First-principles data

perovskite (SrTiO3)_4 cell with Ga occupying 1 and Ta occupying 1 of the Ti positions, most stable configuration found, fully relaxed, P4 symmetry, pseudocubic a ≤ b ≤ c, clamped single-domain values at 0 K; r2SCAN+rVV10 with PBEsol's Born charges and ε∞ (remark: this method missed its lab check; functionals disagree on whether it's polar; the cell is polar, so this may be a frozen ferroelectric's response; omits the quantum motion that keeps real SrTiO3 non-polar); mean zero-frequency dielectric permittivity ε(0) 84.0; εs along a 75.9; static permittivity εb 75.9; static dielectric constant along c 100